First-principles data

DFT-r2SCAN predicts that intermetallic Ti6Ni5Ga (No. 2) has an average Bader volume per Ti atom of 10.5 Å³, an average Bader volume per Ni atom of 16.8 Å³ and an average Bader volume per Ga atom of 18.2 Å³.
DFT-r2SCAN gives Cr2Zr2Si2C (No. 12) an average Bader volume per Zr atom of 13.8 Å³, an average Bader volume per Cr atom of 11.3 Å³, an average Bader volume per Si atom of 18.9 Å³ and an average Bader volume per C atom of 12.9 Å³.
r2SCAN+rVV10 gives C7H8BrNO (No. 2) an average Bader volume per C atom of 9.7 Å³, an average Bader volume per H atom of 6.0 Å³, an average Bader volume per O atom of 16.3 Å³, an average Bader volume per N atom of 13.8 Å³ and an average Bader volume per Br atom of 35.7 Å³.
DFT-r2SCAN predicts that La3TiN4 (Pmn21) has an average Bader volume per La atom of 22.9 Å³, an average Bader volume per Ti atom of 9.2 Å³ and an average Bader volume per N atom of 17.9 Å³.
DFT-r2SCAN predicts that intermetallic FePt3Ga (No. 15) has an average Bader volume per Fe atom of 9.7 Å³, an average Bader volume per Pt atom of 17.6 Å³ and an average Bader volume per Ga atom of 10.4 Å³.
DFT-r2SCAN gives intermetallic Ca3CuAl3Sn2 (No. 189) an average Bader volume per Ca atom of 14.2 Å³, an average Bader volume per Cu atom of 24.4 Å³, an average Bader volume per Al atom of 19.8 Å³ and an average Bader volume per Sn atom of 38.8 Å³.
DFT-r2SCAN predicts that AgHgS2O8 (No. 12) has an average Bader volume per Ag atom of 15.6 Å³, an average Bader volume per Hg atom of 18.1 Å³, an average Bader volume per S atom of 3.7 Å³ and an average Bader volume per O atom of 14.6 Å³.
r2SCAN+rVV10 predicts that SiOF2 (No. 57) has an average Bader volume per Si atom of 2.7 Å³, an average Bader volume per O atom of 17.2 Å³ and an average Bader volume per F atom of 16.0 Å³.